Simulation summary

When an H atom (neighbours Zn at 1.66 Å (which has 3 O), Zn at 1.76 Å (4 O), Zn at 2.22 Å (4 O); nearest O at 2.39 and 2.55 Å) at interstitial H (charge -1; as H on metal; nearest metals Zn at 1.7 Å, Zn at 1.8 Å, Zn at 2.2 Å, Zn at 2.7 Å and Zn at 2.7 Å) in non-crystalline In-Zn oxide of metal composition In:Zn = 1:5 is calculated with r²SCAN (remark: such values missed their lab check, which had only other elements; a learned potential made the glass; usually not the lowest form at this charge), the quadrupole coupling C_Q of ²H is 0.048 MHz and the field-gradient asymmetry η is 0.62.